DFT results

crystal; space group; case; functional; result
RuCo4Si5; #83; -; PBEsol; density of states within about 0.2 eV of the Fermi level 0.640 states/eV per atom
Ta2Rh3; I4/mmm; -; LDA+SOC; density of states within about 0.2 eV of the Fermi level 0.667 states/eV per atom
CrTi4N4; #87; -; PBEsol; "density of states within about 0.2 eV of the Fermi level 0.339 states/eV per atom; spin polarisation near the Fermi level -20.26 %; largest spin moment on one atom 0.401 μB"
Ba2CaAu; Pmmn; -0.8% biaxial strain in the (100) plane; PBEsol; "density of states within about 0.2 eV of the Fermi level 1.084 states/eV per atom; energy relative to the unstrained cell 0.543 meV/atom; mean in-plane stress, positive in tension -0.230 GPa"
TiMn2S4; #8; -1.6% biaxial strain in the (001) plane; PBEsol; "density of states within about 0.2 eV of the Fermi level 0.629 states/eV per atom; spin polarisation near the Fermi level -23.47 %; largest spin moment on one atom 1.368 μB; energy relative to the unstrained cell 5.045 meV/atom; mean in-plane stress, positive in tension -3.708 GPa"
MnNb5; #123; +2% uniaxial strain along [100]; MS-B86bl; density of states within about 0.2 eV of the Fermi level 0.957 states/eV per atom
Al3Rh5; #65; +2% biaxial strain in the (010) plane; v2-sregTM; density of states within about 0.2 eV of the Fermi level 0.584 states/eV per atom
MgCoTi2; #216; on the lattice of Mn2CoMg; WC; "density of states within about 0.2 eV of the Fermi level 1.069 states/eV per atom; mean Fermi velocity 2.005 10⁵ m/s; spin polarisation near the Fermi level 72.47 %; largest spin moment on one atom 0.700 μB"
In3P2As; #139; -; HSE06; density of states within about 0.2 eV of the Fermi level 0.403 states/eV per atom
SnPt2U; #194; +2.4% biaxial strain in the (0001) plane, other dimensions held; WC; "density of states within about 0.2 eV of the Fermi level 1.742 states/eV per atom; spin polarisation near the Fermi level 49.25 %; largest spin moment on one atom 1.434 μB"
ordered Hf0.5Ti0.5Rh3; #123; -2.4% biaxial strain in the (001) plane; r2SCAN; "density of states within about 0.2 eV of the Fermi level 0.862 states/eV per atom; mean in-plane stress, positive in tension -9.537 GPa"
PtNi2Cu3; Amm2; -; r2SCAN; density of states within about 0.2 eV of the Fermi level 0.655 states/eV per atom